Computed values

[r²SCAN] an O vacancy in amorphous In2O3, 180-atom sample no. 3 (remark: a learned potential made the glass; not checked against measurements): long-range diffusion barrier relative to the most stable site, q = +2 = 1.17 eV
[PBEsol on r²SCAN geometries] cubic molybdenum in Im-3m, neutral monovacancy (VMo) (remark: not checked against measurements): energy of formation = 2.98 eV
[r²SCAN+rVV10] 5-layer WSe₂ with AbA CaC AbA CaC AbA stacking, sites lettered from the bottom, anions in capitals (remark: not checked against measurements): valence band maximum at the Γ point with respect to the top-surface vacuum level = -5.088 eV, share of the VBM partial charge density in layer 1 from the bottom = 5 %, share of the VBM partial charge density in layer 2 from the bottom = 24 %, share of the VBM partial charge density in layer 3 from the bottom = 40 %, share of the VBM partial charge density in layer 4 from the bottom = 24 %, share of the VBM partial charge density in layer 5 from the bottom = 5 %
[a collision-limit estimate on CCSD(T)//PBE0-D3(BJ)] the gas-phase reaction Ge(OH)4 → Ge(OH)3 + OH (remark: not checked against measurements): upper-limit estimate of log10(k∞ / s⁻¹) at T = 200 °C = -30.8, upper-limit estimate of log10(k∞ / s⁻¹) at T = 300 °C = -22.2, upper-limit estimate of log10(k∞ / s⁻¹) at T = 400 °C = -16.2
[r²SCAN] hexagonal beryllium in P6₃/mmc, shear displacement of 1/3[2-1-10] across the (0001) slip plane (remark: not checked against measurements): unstable stacking-fault energy, relaxed only along the normal = 1675 mJ/m², normalized displacement at the GSFE curve maximum, with atoms relaxed only normal to the fault plane = 0.5, τ_max (relaxed only along the normal) = 24.66 GPa
[r²SCAN with semicore states] amorphous InGaZnO₄ with a low mass density of 5.53 g cm⁻³, Zn atom (bonded to 4 O at 1.96 to 2.09 Å), defect-free, quenched sample 7 (remark: such values missed their lab check; a learned potential made the glass): C_Q(⁶⁷Zn) = -27.4 MHz
[a collision-limit estimate on ωB97M(2)//PBE0-D3(BJ)] gas-phase reaction As(SiH3)Cl2 → AsCl2 + SiH3 (remark: not checked against measurements): upper-limit estimate of log10(k∞ / s⁻¹) at T = 200 °C = -8.5, upper-limit estimate of log10(k∞ / s⁻¹) at T = 300 °C = -3.9, upper-limit estimate of log10(k∞ / s⁻¹) at T = 400 °C = -0.7
[r²SCAN+rVV10] Te-substituted Hf₀.₅Zr₀.₅O₂ (monoclinic, P21/c) with a Te cation fraction of 6.25%, stress-free, one quasi-random Hf15Zr15Te2O64 cell: ECN(Te) = 4.0, mean bond distance of Te to its bonded neighbours = 2.022 Å, ECN(Hf) = 6.7, mean bond distance of Hf to its bonded neighbours = 2.131 Å, ECN(Zr) = 6.7, mean bond distance of Zr to its bonded neighbours = 2.142 Å
[r²SCAN+rVV10] Cu₂O(100) model of the Cu native oxide, with 5.6 bridging OH sites per nm², reaction C6H11O* + H2 → C6H12O + H* at a full inhibitor layer of 3-hexyne (bound by hexyne + H* → C6H11*; 2.8 per nm²), 1.43 nm² cell (remark: this method missed its lab check on layers' densities and losses): overall energy change of reaction from isolated reactants to isolated products = 0.70 eV
[DD-PBE0 on HSE06 geometries] monoclinic hafnium zirconate in Pc, substitutional aluminum on the zirconium site (AlZr), polar orthorhombic phase, Hf and Zr in alternate (001) planes, charge 0, spin 1/2, about C1 symmetry, nucleus: Zr with 7 O at 2.04 to 2.29 Å, 3.68 Å from the atom with the most spin (remark: a lower, rearranged state exists): ⁹¹Zr quadrupole coupling constant CQ = -19.8 MHz, net unpaired spin inside the atomic Voronoi polyhedron = -0.001 electrons
[transition-state theory on rev-vdW-DF2//r²SCAN+rVV10] bare Ru(0001) slab, reaction Hf(OtBu)4 → Hf(OtBu)3* + OtBu* (Hf(OtBu)4 = tetrakis(tert-butoxo)hafnium) at a full inhibitor layer of 3-hexyne (bound by hexyne → C6H9* + ½ H2; 3.2 per nm²), less one molecule per cell,, 1.57 nm² cell, gas at 10 Pa (remark: not checked against measurements; from a constrained structure, not a true saddle; the inhibitors move aside, over an unknown barrier; with estimated vibrations): lg(k/s⁻¹) for the reaction starting from the adsorbed state, 250 °C = -20.1
[r²SCAN with semicore states] a-InGaZnO (In:Ga:Zn = 10:1:1), In atom (bonded to 5 O at 2.04 to 2.22 Å), defect-free, quenched sample 4 (remark: such values missed their lab check, which had only other elements; a learned potential made the glass; the sign means little, as η is near 1): C_Q (e²qQ/h) of ¹¹⁵In = -160 MHz
[r²SCAN ΔSCF on HSE06 geometries] Al₂O₃ on InGaZn₄O₇ (both amorphous), Al atom (bonded to 4 O at 1.70 to 1.89 Å; 0.7 Å into the amorphous InGaZn4O7 from the interface) in a stack (remark: atoms' shifts narrowly missed their lab check; one small model of the interface; the frozen core made Al's shifts 12% off in test molecules; includes this model's interface dipole): Al 2p chemical shift from the average binding energy in the bulk-like region of the amorphous Al₂O₃ = -0.22 eV
[HSE] diamond cubic elemental silicon in Fd-3m, nitrogen on a lattice site (NSi), net spin 1 μB at charge 0 and 0 μB at charge -1: acceptor ionization energy (0/-) = 0.93 eV, (0/-) defect level below the bottom of the conduction band = 0.21 eV
[scalar-relativistic Hartree-Fock] selenium–lead neutral-atom pair in isolation, lowest electronic state found, head-on collision, by centre-of-mass energy (remark: not checked against measurements): internuclear separation at closest approach for E = 300 eV = 0.956 Å, internuclear separation at closest approach for E = 1000 eV = 0.708 Å, internuclear separation at closest approach for E = 3000 eV = 0.516 Å
[HSE06 ΔSCF on r²SCAN+rVV10 geometries] hydroxylated (0001) surface of hexagonal La₂O₃ with 10.0 OH groups per nm², Hf atom (in C6H18HfN3; bonded to 3 N, and to 3 O of the surface) of the adsorbed product of the step O-H* + Hf(NMe2)4 → O-Hf(NMe2)3* + HNMe2, coverage 0.83 per nm² (remark: not checked against measurements; one of several forms of this termination; the surface is metastable, as it has a lower form; the product may have lower forms; a little less sure, as it converged slowly; less sure for a transition metal in a compound): Hf 4f7/2 core-level binding energy shift relative to hafnium bonded to 4 nitrogen atoms in gas-phase tetrakis(dimethylamido)hafnium = -1.51 eV